First-principles data

crystal, case, method, remark, "electronic energy change of the reaction, ΔE [eV]", "Gibbs reaction energy at 200 °C, all gases at 1 bar each [eV]", "Gibbs reaction energy at 300 °C, all gases at 1 bar each [eV]", "Gibbs reaction energy at 400 °C, all gases at 1 bar each [eV]"
the reaction 1/2 [RhCl3]2(g) + 3/2 H2(g) → Rh(s) + 3 HCl(g), -, RPBE//rev-vdW-DF2, "this method missed its lab check, putting depositions too far uphill", -1.59, -2.21, -2.33, -2.46
reaction Nb(CH3)3Cl2(g) + 3 SiH3CH3(g) → NbSi2(s) + SiCl2(g) + 3/2 H2(g) + 6 CH4(g), -, optB88-vdW//rev-vdW-DF2, "this method missed its lab check, putting depositions too far uphill", -3.60, -5.51, -5.95, -6.38
the reaction Ru(C6H6)(chd)(g) + 3 CH3OH(g) → Ru(s) + 2 cyclo[CH2CH2CH2CH2CHCH](g) + 3 HCHO(g), "chd: 1,3-cyclohexadiene", RPBE//rev-vdW-DF2, "this method missed its lab check, putting depositions too far uphill", -0.04, -0.88, -1.01, -1.14
the reaction IrF6(g) + 2 NH3(g) → Ir(s) + N2(g) + 6 HF(g), -, RPBE//rev-vdW-DF2, "this method missed its lab check, putting depositions too far uphill", -4.35, -7.26, -7.82, -8.37
reaction MoF6(g) + B2H6(g) → Mo(s) + 2 BF3(g) + 3 H2(g), -, optB88-vdW//rev-vdW-DF2, "this method missed its lab check, putting depositions too far uphill", -4.65, -6.72, -7.09, -7.46
reaction Ru(acac)2(CO)2(g) + 8 AlH3(N(CH3)3)(g) → RuAl6(s) + 2 AlH2(acac)(g) + 8 N(CH3)3(g) + 2 CO(g) + 10 H2(g), acac: acetylacetonate, optB88-vdW//rev-vdW-DF2, "this method missed its lab check, putting depositions too far uphill", -1.27, -9.76, -11.39, -13.02
reaction NiCp(NO)(g) + 6 SiH2Cl2(g) → NiSi2(s) + CpH(g) + 4 SiHCl3(g) + 7/2 H2(g) + NO(g), -, rev-vdW-DF2, "this method missed its lab check, putting depositions too far uphill", -0.55, -1.82, -2.05, -2.29
reaction CoCp(CO)2(g) + 2 SiH4(g) → CoSi2(s) + 5/2 C2H2(g) + 2 CO(g) + 4 H2(g), -, r2SCAN+rVV10//rev-vdW-DF2, "this method missed its lab check, putting depositions too far uphill", 5.57, 1.58, 0.84, 0.09
reaction 2 Co(acac)2(g) + 9 AlH3(N(CH3)3)(g) → Co2Al9(s) + 5 N(CH3)3(g) + 4 CH3CHCH2(g) + 4 C2H4(g) + 4 HCN(g) + 8 CO(g) + 47/2 H2(g), acac: acetylacetonate, RPBE//rev-vdW-DF2, "this method missed its lab check, putting depositions too far uphill", 12.36, -16.38, -21.55, -26.74
reaction 3 MoH2Cp2(g) + SiH4(g) → Mo3Si(s) + 6 CpH(g) + 2 H2(g), -, rev-vdW-DF2, "this method missed its lab check, putting depositions too far uphill", -0.81, -3.71, -4.34, -4.96
reaction 3 Al(CH3CH(CH2)CH3)3(g) + 4 Ti(CH3)Cl3(g) → Al3Ti(s) + 3 TiCl4(g) + 5/2 CH3CH(CH3)CH3(g) + 13/2 CH3C(CH2)CH3(g) + 4 CH4(g), -, r2SCAN+rVV10//rev-vdW-DF2, "this method missed its lab check, putting depositions too far uphill", -1.14, -7.15, -8.33, -9.49
reaction Co(acac)3(g) + Al(CH3CH(CH2)CH3)3(g) → CoAl(s) + 3 CH3C(CH2)CH3(g) + 3 CH3CCH(g) + 6 CO(g) + 6 H2(g), acac: acetylacetonate, RPBE//rev-vdW-DF2, "this method missed its lab check, putting depositions too far uphill", 12.33, -1.35, -3.76, -6.17